Calculated properties

LDA run on La6NiSn2 (Fm-3m, no. 225) finished: calculated electronic band gap = 0.00 eV
HSEsol run on Fr2MoOCl5 (I4mm), (100) surface, 10.9 Å film finished: calculated electronic band gap = 2.41 eV
HSE06 run on AgInPtSc (F-43m, no. 216), (110) surface plane, thickness t = 7.0 Å finished: calculated electronic band gap = 0.00 eV
HSE06 run on Ag2Cl6MnPb (R-3, no. 148), (10-10) surface plane, thickness t = 7.7 Å finished: calculated electronic band gap = 4.29 eV
r2SCAN run on Li5Sc3 (Cmmm) finished: calculated electronic band gap = 0.00 eV
mBEEF run on AsBa3Na3Sb2, slab cut parallel to the (10-10) plane, ≈7-Å-thick layer, indices in the ordered crystal's lattice basis finished: calculated electronic band gap = 0.62 eV
HISS run on Cs2PdSb2 (Cmcm) finished: calculated electronic band gap = 1.41 eV
LDA run on Ir3Ti (P6_3/mmc, no. 194), (10-11) surface plane, thickness t = 9.6 Å finished: calculated electronic band gap = 0.00 eV
HSE12s run on TaIr3 (R-3m), (0001) surface, 11.1 Å film finished: calculated electronic band gap = 0.00 eV
HISS run on GdTe2 (P4/nmm, no. 129) finished: calculated electronic band gap = 0.00 eV
HISS run on GaHf2Nb (P4/mmm, no. 123), (110) surface plane, thickness t = 7.3 Å finished: calculated electronic band gap = 0.00 eV
r2SCAN run on Ga6Sn (P4/nbm), (101) surface, 4.7 Å film finished: calculated electronic band gap = 0.00 eV
PBEsol+U run on MnHfF6 (R-3), (10-10) surface, 8.3 Å film finished: calculated electronic band gap = 3.67 eV
HSE06 run on Ca2Cu9Sr (C2/m, no. 12), (100) surface plane, thickness t = 12.6 Å finished: calculated electronic band gap = 0.00 eV
r2SCAN run on Ba3Au2Ge4, (001) film, about 9 Å thick (on the ordered crystal's own axes), with Ca for the outermost Ba finished: calculated electronic band gap = 0.00 eV
HSE06 run on Au2PdSn4 (C2/m, no. 12), (010) surface plane, thickness t = 10.4 Å finished: calculated electronic band gap = 0.00 eV
HSE06 run on MoO6Sn2 (P4_2/mnm, no. 136), (001) surface plane, thickness t = 19.4 Å (remark: doubtful) finished: calculated electronic band gap = 0.61 eV
HSE06 run on GaMg (Cmcm, no. 63) finished: calculated electronic band gap = 0.00 eV
HSE06 run on CrKSeTe (R3m, no. 160), (11-20) surface plane, thickness t = 7.9 Å finished: calculated electronic band gap = 0.79 eV
HSE06 run on AuNbTa (P4/nmm, no. 129) finished: calculated electronic band gap = 0.00 eV
HSE06 run on ZrNi2Si (P63/mmc), (10-10) surface, 10.2 Å film finished: calculated electronic band gap = 0.00 eV
HSE06 run on Ca5Mg (P4/mmm, no. 123) finished: calculated electronic band gap = 0.00 eV
HSE06 run on MgCd4Se2Te3 (R3m), (11-20) surface, 6.7 Å film finished: calculated electronic band gap = 2.37 eV
LDA+U run on CuO4Sr (P-1, no. 2), (001) surface plane, thickness t = 18.4 Å finished: calculated electronic band gap = 0.00 eV